First-principles data

* Cu (#225), 60° dislocation with Burgers vector 1/2⟨110⟩, b ∥ ⟨110⟩ with b = 1/2⟨110⟩, ξ ∥ ⟨110⟩, (111) glide plane, periodic array of dipoles with cores spaced 22 Å: GGA-PBEsol (remark: not checked against measurements) excess volume per unit length 1.7 Å³/Å